{"formula": "MgGaSn₂", "sg": "Cmmm, orthorhombic", "xc": "DFT-r2SCAN", "electronic density of states at the Fermi level N(E_F) [per eV per atom]": 0.41}
{"formula": "Ba₄IrSn", "sg": "C2/c, monoclinic", "xc": "DFT-r2SCAN", "atomic volume [Å3/atom]": 39.9}
{"formula": "BaPtPb₃", "sg": "I4mm, tetragonal", "xc": "DFT-r2SCAN", "barium 5d density of states at the Fermi energy per eV per barium atom": 0.27, "platinum 5d density of states at the Fermi energy per eV per platinum atom": 0.22, "lead 6s density of states at the Fermi energy per eV per lead atom": 0.038, "lead 6p density of states at the Fermi energy per eV per lead atom": 0.34}
{"formula": "BaSe₃", "sg": "Pc, monoclinic", "xc": "r²SCAN+rVV10", "valence-band separation E_v1 − E_v2 [eV]": 0.34}
{"formula": "NiPS", "sg": "P2₁/c, monoclinic", "xc": "DFT-r2SCAN", "single-crystal elastic constant C44 [GPa]": 6.0, "single-crystal elastic constant C55 [GPa]": 54.0, "single-crystal elastic constant C66 [GPa]": 62.3, "single-crystal elastic constant C15 [GPa]": -1.7, "single-crystal elastic constant C25 [GPa]": -4.1, "single-crystal elastic constant C35 [GPa]": -10.3}
{"formula": "YPt₂Al₉", "sg": "I4₁/amd, tetragonal", "xc": "DFT-r2SCAN", "atomic volume [Å3/atom]": 16.7}
{"formula": "C₁₆H₁₂N₂O₄S", "sg": "P1̄, triclinic", "xc": "r²SCAN+rVV10 shifted to the HSE06 gap", "direct optical absorption onset E_onset at 1 μm⁻¹ [eV]": 3.53, "calculated offset of the absorption onset above the band gap [eV]": 0.24, "direct optical absorption onset E_onset at 10 μm⁻¹ [eV]": 3.55, "α_dir(589 nm) [per μm]": 0.00, "limiting efficiency of a 0.5-micrometre-thick solar cell based on the direct absorption spectrum [%]": 1.1}
{"formula": "La₂Rh₃InAs₄", "sg": "P4̄m2, tetragonal", "xc": "DFT-r2SCAN", "average imaginary part of the interband relative permittivity (800–2500 nm)": 26}